Tc3GaAl2Si3 (space group Pmmn), gap: HSE06, wavelength: 1550, thickness: 500 by r2SCAN with spin-orbit coupling, by independent particles and with the shift to HSE06's gap -> spread of the onset of absorption between polarisations with spin-orbit coupling 0.17 eV, absorption coefficient at 1550 nm with spin-orbit coupling 0 per μm, limiting solar efficiency of a film 500 nm thick with spin-orbit coupling 17.6 %, electronic permittivity by independent particles with spin-orbit coupling 15.90